First-principles data

hydroxylated hexagonal La$_{2}$O$_{3}$(0001) with a surface OH concentration of 10.0 × 10¹⁴ cm⁻², F atom (bonded to La of the surface; accepting 3 H bonds from O) of reacted F2 (split into 2 × F (on La)), adsorbed at an areal density of 0.83/nm² | r²SCAN+rVV10 (remark: one of several forms of this termination; the surface is metastable, as it has a lower form; other products may be lower) | d(F–La_surf): 2.36 Å | minimum H···A hydrogen-bond distance with this atom as acceptor A and O as donor: 1.82 Å | height above the topmost non-hydrogen atom of the adsorbate-free surface: 0.7 Å